First-principles data

Crystal, Space group, Functional, Enthalpy of formation [eV per atom], lab value
LaCeTaO6, P321, r²SCAN, -3.55, -
NaScS2 (sodium scandium sulfide), "R-3m, #166", r2SCAN+rVV10, -2.03, -
Mo-Re compound Mo3Re, "Pm-3n, #223", r²SCAN, 0.00, -
Si7O13, "P2_1, #4", r²SCAN, -2.90, -
AuHS, "C2/m, #12", r2SCAN+D4, -0.12, -
RhPd2H2 (rhodium palladium hydride), "I4/mmm, #139", r²SCAN, 0.04, -
Sr3MnN3 (strontium manganese nitride), "P6_3/m, #176", r²SCAN, -0.88, -
MoRuGe, Pnma, r²SCAN, -0.08, -
double perovskite Ba2CdWO6, Fm-3m, HSE06, -2.42, -
Ni2TaTeSe, "Pnma, #62", r2SCAN+rVV10, -0.51, -
CsRbPb2F6, R3, r²SCAN, -2.70, -
Na2BeCl4 (sodium beryllium chloride), "Pna2_1, #33", r²SCAN, -1.88, Na2BeCl4 (phase not stated): formation enthalpy = -1324.2 kJ/mol (298 K)